Ca2SnTe3 [P-3m1] by PBEsol => elastic constant C13 31.78 GPa, elastic constant C33 66.36 GPa, elastic constant C44 36.71 GPa, Poisson's ratio (Hill average) 0.253, longitudinal speed of sound in a polycrystal 3.836 km/s, transverse speed of sound in a polycrystal 2.207 km/s
NaIn₂BiI₆ [R3, No. 146] by PBEsol => elastic constant C13 11.66 GPa, elastic constant C33 13.00 GPa, elastic constant C44 4.17 GPa, Poisson's ratio (Hill average) 0.414, longitudinal speed of sound in a polycrystal 1.874 km/s, transverse speed of sound in a polycrystal 0.719 km/s
TiReS₃Se [P3m1, No. 156] by rVV10 => elastic constant C13 11.51 GPa, elastic constant C33 72.34 GPa, elastic constant C44 10.73 GPa, largest spin moment on one atom 0.302 μB, Poisson's ratio (Hill average) 0.336
Ta₂CrRu [P4/mmm, No. 123] by PBEsol => elastic constant C13 161.7 GPa, elastic constant C33 465.4 GPa, elastic constant C44 80.66 GPa, Poisson's ratio (Hill average) 0.323, longitudinal speed of sound in a polycrystal 5.289 km/s, transverse speed of sound in a polycrystal 2.706 km/s
LiCuSc₂Te₄ [I-42m, No. 121] by LDA => elastic constant C13 35.90 GPa, elastic constant C33 49.41 GPa, elastic constant C44 6.52 GPa, Poisson's ratio (Hill average) 0.426, longitudinal speed of sound in a polycrystal 3.192 km/s, transverse speed of sound in a polycrystal 1.147 km/s
LuZnPO [R-3m] by PBEsol => elastic constant C13 61.21 GPa, elastic constant C33 203.8 GPa, elastic constant C44 58.18 GPa, Poisson's ratio (Hill average) 0.269, longitudinal speed of sound in a polycrystal 5.040 km/s, transverse speed of sound in a polycrystal 2.835 km/s
NbAu₃ [P4/mmm, No. 123] by PBEsol => elastic constant C13 167.5 GPa, elastic constant C33 233.2 GPa, elastic constant C44 69.74 GPa, Poisson's ratio (Hill average) 0.380, longitudinal speed of sound in a polycrystal 3.859 km/s, transverse speed of sound in a polycrystal 1.697 km/s
LiIrO2 [R-3m] by BEEF-vdW => elastic constant C13 62.20 GPa, elastic constant C33 145.0 GPa, elastic constant C44 13.56 GPa, Poisson's ratio (Hill average) 0.393
Al4P3As [I-42m] by PBEsol => elastic constant C13 63.31 GPa, elastic constant C33 122.5 GPa, elastic constant C44 57.45 GPa, Poisson's ratio (Hill average) 0.275, Vickers hardness (empirical estimate) 6.656 GPa, longitudinal speed of sound in a polycrystal 7.222 km/s
CdP2O6 [P-31m] by PBEsol => elastic constant C13 81.90 GPa, elastic constant C33 219.4 GPa, elastic constant C44 49.51 GPa, Poisson's ratio (Hill average) 0.288, longitudinal speed of sound in a polycrystal 7.602 km/s, transverse speed of sound in a polycrystal 4.147 km/s
MgSc₂Au [P4/mmm, No. 123] by PBEsol => elastic constant C13 54.39 GPa, elastic constant C33 83.33 GPa, elastic constant C44 48.82 GPa, Drude plasma energy (mean over directions) 3.925 eV, Drude plasma energy (in the basal plane) 4.251 eV, Drude plasma energy (along c) 3.173 eV
YNiAuZn [R3m, No. 160] by HISS => elastic constant C13 64.90 GPa, elastic constant C33 114.1 GPa, elastic constant C44 31.72 GPa, Poisson's ratio (Hill average) 0.341, longitudinal speed of sound in a polycrystal 3.841 km/s, transverse speed of sound in a polycrystal 1.885 km/s